First-principles data

hydroxylated β-Ga2O3 substrate, (010) face, OH site density 5.8 nm^-2 (terminal) and 5.8 nm^-2 (bridging), reaction O-H* + Ga(NEt2)3 → O-Ga(NEt2)2* + HNEt2 (first ligand exchange), 1.37 nm² cell by rev-vdW-DF2//r2SCAN+rVV10 (remark: r2SCAN+rVV10 missed its lab check on barriers) → activation barrier (from the adsorbed state) 0.10 eV, transition-state energy (relative to the separated reactants) -1.40 eV, reverse barrier (from the adsorbed products) 0.05 eV
silicon (001)-2x1 passivated with chlorine except at the sites involved, reaction F* + H* → HF(g) (recombinative desorption) at the two atoms of one dimer (Si-F and Si-H), 2.36 nm² cell by HSE06-D3(BJ)//r2SCAN+rVV10 with a CCSD(T) cluster correction (remark: r2SCAN+rVV10 missed its lab check on barriers; the saddle may be that of another motion) → activation barrier 2.88 eV, reverse barrier (from the adsorbed products) 0.12 eV, overall barrier (largest rise from any state to a later one, desorption included) 3.12 eV
(101) face of α-cristobalite (SiO2) bearing 4.9 single silanols (≡Si–OH) per square nanometre, reaction O-SiH2(NEt2)* + H2 → O-SiH3* + HNEt2 (co-reactant's ligand exchange; following O-H* + SiH2(NEt2)2 → O-SiH2(NEt2)* + HNEt2; the grafted Si is bonded to one O of the surface), 1.63 nm² cell by rev-vdW-DF2//r2SCAN+rVV10 (remark: r2SCAN+rVV10 missed its lab check on barriers; a lower path may exist) → activation barrier (from the adsorbed state) 1.86 eV, transition-state energy (relative to the separated reactants) 1.81 eV, reverse barrier (from the adsorbed products) 1.39 eV, overall barrier (largest rise from any state to a later one, desorption included) 1.86 eV
hexacoordinate site on the (100) face of ScF3, ligand transfer F* + Al(CH3)3 → CH3* + AlF(CH3)2, which hands CH3 to a top Sc atom (originally bonded to 6 F), 1.62 nm² cell by r2SCAN+rVV10 (remark: this method missed its lab check on barriers; a higher saddle may lie on the way; a lower path may exist) → activation barrier (from the adsorbed state) 0.52 eV, transition-state energy (relative to the separated reactants) -1.45 eV, reverse barrier (from the adsorbed products) 0.52 eV, overall barrier (largest rise from any state to a later one, desorption included) 2.50 eV
otherwise clean (10-10)-oriented InN surface, reaction Al(CH3)2* → AlCH3* + CH3* (decomposition of an adsorbed fragment; the group's CH3 moves to a surface In atom that is three or more bonds from its site, and its Al atom bonds to a surface N atom that is two bonds from its site) at two bonded surface atoms (In-H and N-Al(CH3)2), 1.61 nm² cell by r2SCAN+rVV10 (remark: this method missed its lab check on barriers) → activation barrier (from an intermediate) 0.14 eV, reverse barrier 0.43 eV
(2×1) Ge(100) with one hydrogen atom chemisorbed on each atom of the surface dimers, etch step (*Ge)2(*GeH)Ge(OH) + H2O(g) + H2O(g) → (*Ge)(*GeH)Ge(OH)2 + *GeH + H2O(g) (H2O breaking the Ge-Ge back bond, with a second H2O as the proton's relay), 1.28 nm² cell by RPBE//r2SCAN+rVV10 (remark: r2SCAN+rVV10 missed its lab check on barriers) → activation barrier (from the adsorbed state) 1.99 eV, transition-state energy (relative to the separated reactants) 1.85 eV, reverse barrier (from the adsorbed products) 1.02 eV
clean (2×1)-reconstructed Si0.75Ge0.25(001) under −1.0% epitaxial strain, matched to Si, reaction P (adatom) + Si (top layer) → P (top layer) + Si (adatom) (an adatom's exchange into the top layer), 2.36 nm² cell by RPBE//r2SCAN+rVV10 (remark: not checked against measurements; may be too high, as neighbouring dimers tilt alike at a saddle; one random arrangement of the alloy) → activation barrier (largest rise from a minimum to a saddle) 1.06 eV, reverse barrier (largest rise from a minimum to a saddle) 0.95 eV
bare GaSb(110) surface, reaction Ga(C2H5)3(g) → Ga(C2H5)2* + C2H5* (dissociative adsorption; Ga(C2H5)2 goes to the Sb atom and C2H5 to the Ga atom) at two bonded surface atoms (bare Ga and bare Sb), 1.58 nm² cell by rev-vdW-DF2//r2SCAN+rVV10 (remark: r2SCAN+rVV10 missed its lab check on barriers) → activation barrier (from the adsorbed state) 0.37 eV, transition-state energy (relative to the separated reactants) -0.60 eV, reverse barrier 0.58 eV, overall barrier (largest rise from any state to a later one) 0.37 eV
otherwise bare InP(111)A-(2 × 2) surface, reaction C2H5* + H* → C2H6(g) (recombinative desorption) at two bonded surface atoms (In-C2H5 and P-H), 1.80 nm² cell by rev-vdW-DF2//r2SCAN+rVV10 (remark: r2SCAN+rVV10 missed its lab check on barriers; a higher saddle may lie on the way) → activation barrier 1.54 eV, reverse barrier (from the adsorbed products) 2.13 eV
bare rutile GeO2(110) slab, etch step NF3(g) → F (on 1 Ge) + NF2 (on 1 O) (NF3 breaking its N-F bond), 1.07 nm² cell by r2SCAN+rVV10 (remark: not checked against measurements; sensitive to the slab's thickness) → activation barrier (from the adsorbed state) 0.29 eV, transition-state energy (relative to the separated reactants) -0.15 eV, reverse barrier 1.69 eV, overall barrier (largest rise from any state to a later one) 0.29 eV
borophosphosilicate glass (BPSG) with 3 B and 2 P atoms per 14 Si atoms (Si28B6P4O75 cell), reaction Si-O + CH3OH → Si-OCH3 + H-O of one molecule with one Si-O bond, at the bond with the lowest transition state found by r2SCAN on r2SCAN+rVV10 geometries (remark: barely checked against measurements; the glass is a bond-switching model; probably about 0.2 eV too low, to judge by coupled cluster on molecules; a higher saddle may lie on the way) → activation barrier (from the molecule's lowest state beside the bond) 0.66 eV
hydroxylated rutile SnO2(110) with 4.7 terminal and 4.7 bridging OH groups per nm², reaction O-H* + Si2Cl6 → O-Si(SiCl3)Cl2* + HCl (first ligand exchange; SiCl3 = trichlorosilyl), 1.29 nm² cell by ωB97M-V//r2SCAN+rVV10 (remark: r2SCAN+rVV10 missed its lab check on barriers; a barrierless path may exist; sensitive to the slab's thickness) → activation barrier (from the adsorbed state) 0.32 eV, transition-state energy (relative to the separated reactants) -0.25 eV, reverse barrier (from the adsorbed products) 0.62 eV, overall barrier (largest rise from any state to a later one, desorption included) 0.32 eV
Si0.5Ge0.5(100)-(2×1), with one Cl on each dimer atom, etch step Cl(g) → Cl (on its neighbour Si), with none of the surface's bonds parted (the first reaction of Cl• near the Si-Si back bond of (*Ge)(*GeCl)(*Si)SiCl), 1.22 nm² cell by r2SCAN+rVV10 (remark: this method missed its lab check on barriers; another bond may react more easily; its electronic state is in doubt; one random arrangement of the alloy; semilocal DFT tends to lower or remove radicals' barriers; the etchant has already bound at the start; the saddle may be that of another motion) → activation barrier (from the start of the path) 0.05 eV
unpassivated Co(0001) surface, reaction WF6 → WF5* + F* (dissociative adsorption), 0.84 nm² cell by RPBE//r2SCAN+rVV10 (remark: r2SCAN+rVV10 missed its lab check on barriers; a higher saddle may lie on the way; the saddle covers only a later part of the step) → activation barrier (from the start of the path) -0.03 eV, transition-state energy (relative to the separated reactants) 1.48 eV, overall barrier (largest rise from any state to a later one) 1.50 eV
β-Si3N4(0001) with 6.0 NH2 and 6.0 NH per nm², reaction N-AlEt2* + N2H4 → N-AlEt(NHNH2)* + C2H6 (co-reactant's ligand exchange; following N-H* + AlEt3 → N-AlEt2* + C2H6; the grafted Al is bonded to one N and two NH2 of the surface), 1.50 nm² cell by r2SCAN+rVV10 (remark: this method missed its lab check on barriers; a higher saddle may lie on the way) → activation barrier (from the adsorbed state) 1.49 eV, transition-state energy (relative to the separated reactants) 0.93 eV, reverse barrier (from the adsorbed products) 2.14 eV
non-crystalline GeSe2, reaction Se-Se + HBr → Se-Br + H-Se of one molecule with one Se-Se bond, mean over 3 typical bonds by rev-vdW-DF2 on r2SCAN+rVV10 geometries (remark: barely checked against measurements; a learned potential made the glass; probably about 0.2 eV too low, to judge by coupled cluster on molecules; many such bonds gave no path; at some sites the attacked bond doesn't fully break) → activation barrier (from the molecule's lowest state beside the bond) 1.21 eV
hydroxylated α-Al2O3(0001), with 15.3 bridging OH per nm², reaction O-AlMe(OiPr)* + O3 → O-AlMe(OCMe2-OOOH)* (oxidant's insertion; following O-H* + AlMe2(OiPr) → O-AlMe(OiPr)* + CH4; the grafted Al is bonded to one O and one OH of the surface), 1.37 nm² cell by RPBE//r2SCAN+rVV10 (remark: not checked against measurements; a barrierless path may exist; a higher saddle may lie on the way; a lower path may exist; a spin crossing wasn't calculated; an electron probably moves on adsorption; its electronic state is in doubt; one determinant describes ozone poorly; the surface has already gained unpaired spins) → activation barrier (from the adsorbed state) 0.41 eV
Ta(110) with 7.3 F per nm² on its terrace, etch step *TaOF + *F → TaOF2(g) (the Ta is an adatom, and takes F from the terrace), 1.23 nm² cell by r2SCAN+rVV10 (remark: not checked against measurements; a higher saddle may lie on the way) → activation barrier 0.92 eV, reverse barrier (from the adsorbed products) 0.64 eV
amorphous HfOF2, ligand transfer F* + HCl → Cl* + HF, which hands Cl to a top Hf atom (originally bonded to 6 F), 1.39 nm² cell by HSE06-D3(BJ)//r2SCAN+rVV10 (remark: r2SCAN+rVV10 missed its lab check on barriers; one site of one small amorphous model; the barrier may be largely the molecule's release from another site) → activation barrier (from the adsorbed state) 0.68 eV, transition-state energy (relative to the separated reactants) 0.15 eV, reverse barrier (from the adsorbed products) 0.21 eV, overall barrier (largest rise from any state to a later one, desorption included) 0.70 eV
non-crystalline Al2SiO5, reaction Si-O + HCl → Si-Cl + H-O of one molecule with one Si-O bond, at one 1.63 Å bond picked as typical, with the attacked Si bonded to 4 O, and the leaving O to 2 Si at an angle of 137° to the bond by PBE0-D3(BJ) on r2SCAN+rVV10 geometries (remark: barely checked against measurements; a learned potential made the glass; other bonds change too; probably about 0.2 eV too low, to judge by coupled cluster on molecules; the search is unsure in glasses with a metal) → activation barrier (from the molecule's lowest state beside the bond) 1.49 eV
bixbyite-structured Y2O3 (111) surface without adsorbates, etch step *Y + *OH + HF(g) → *Y-F + H2O(g) (HF turning OH into H2O; once the site has reacted with 1 HF), 1.94 nm² cell by RPBE//r2SCAN+rVV10 (remark: not checked against measurements; a higher saddle may lie on the way; the barrier may be largely the molecule's release from another site) → activation barrier (from the adsorbed state) 1.03 eV, transition-state energy (relative to the separated reactants) 0.26 eV, reverse barrier (from the adsorbed products) 1.29 eV
otherwise hydrogen-terminated Ge(001) 2x1 surface, reaction BCl3(g) → BCl2* + Cl* (dissociative adsorption; BCl2 goes to the Ge atom and Cl to the Sn atom) at the two atoms of one dimer (bare Ge and bare Sn), 2.56 nm² cell by r2SCAN+rVV10 (remark: this method missed its lab check on barriers; no saddle was found) → activation barrier (from the start of the path) 0.00 eV
non-crystalline SrTiO3, reaction Ti-O + H2 → Ti-H + H-O of one molecule with one Ti-O bond, at one 1.99 Å bond picked as typical, with the attacked Ti bonded to 5 O, and the leaving O to 2 Ti and 2 Sr at angles of 86°, 97° and 101° to the bond by rev-vdW-DF2 on r2SCAN+rVV10 geometries (remark: barely checked against measurements; a learned potential made the glass; other bonds change too; probably about 0.2 eV too low, to judge by coupled cluster on molecules; the search is unsure in glasses with a metal; reducing the cations instead may be far more favourable; includes the molecule's move from another atom, where it may react more easily) → activation barrier (from the molecule's lowest state beside the bond) 1.24 eV
hydroxylated hexagonal-phase La2O3 (0001) (OH coverage = 10.0 nm⁻²), reaction O-H* + O-Ta(NtBu)(NEt2)2* → (O)2Ta(NtBu)(NEt2)* + HNEt2 (later ligand exchange; following O-H* + Ta(NtBu)(NEt2)3 → O-Ta(NtBu)(NEt2)2* + HNEt2; the grafted Ta is bonded to one O and one OH of the surface), 1.20 nm² cell by RPBE//r2SCAN+rVV10 (remark: r2SCAN+rVV10 missed its lab check on barriers; may be largely strain; other bonds change too) → activation barrier 0.79 eV, reverse barrier (from the adsorbed products) 0.32 eV